DFT results

NbVNi8 in Pmmm / r2SCAN / density of states within about 0.2 eV of the Fermi level 1.407 states/eV per atom